Calculated properties

Calculations on Fe substituting for Cd in CdSiP2 (I-42d) (1 in 10) with PBEsol+DMFT yield a largest screened d-shell local moment in the paramagnetic phase of 3.782 μ_B and a largest unscreened (instantaneous) d-shell local moment of 3.827 μ_B. With PBEsol+DMFT, we obtain for Br substituting for B in AlB2-type VB2 (P6/mmm) (1 in 16) a largest screened d-shell local moment in the paramagnetic phase of 0.279 μ_B and a largest unscreened (instantaneous) d-shell local moment of 1.865 μ_B. Calculations on a Ni dopant on a Bi site (Ni<sub>Bi</sub>) (site 2 of 2) in BiTaO<sub>4</sub> (bismuth orthotantalate) (#2) (with 25% nickel) with PBEsol+DMFT yield a largest screened d-shell local moment in the paramagnetic phase of 1.079 μ_B and a largest unscreened (instantaneous) d-shell local moment of 1.373 μ_B. Calculations on delafossite PdCoO2 (R-3m) with PBEsol+DMFT yield a largest screened d-shell local moment in the paramagnetic phase of 0.094 μ_B and a largest unscreened (instantaneous) d-shell local moment of 1.030 μ_B. With PBEsol+DMFT, we obtain for Mn<sub>6</sub>Ga<sub>5</sub>Al (#65) a largest screened d-shell local moment in the paramagnetic phase of 2.750 μ_B and a largest unscreened (instantaneous) d-shell local moment of 3.105 μ_B. With PBEsol+DMFT, we obtain for a Ni dopant on a Ti site (Ni<sub>Ti</sub>) in osbornite (titanium(III) nitride) (1 of 16 replaced) a largest screened d-shell local moment in the paramagnetic phase of 1.766 μ_B and a largest unscreened (instantaneous) d-shell local moment of 1.853 μ_B. With PBEsol+DMFT, we obtain for a neutral missing Cl atom (v<sub>Cl</sub>) in CsMnBiCl<sub>6</sub> (#149) (27-atom host supercell) a largest screened d-shell local moment in the paramagnetic phase of 4.873 μ_B and a largest unscreened (instantaneous) d-shell local moment of 4.886 μ_B. With PBEsol+DMFT, we obtain for Mo substituting for Ag in AgBC4N4 (P-43m) (1 in 4) a largest screened d-shell local moment in the paramagnetic phase of 0.617 μ_B and a largest unscreened (instantaneous) d-shell local moment of 1.518 μ_B.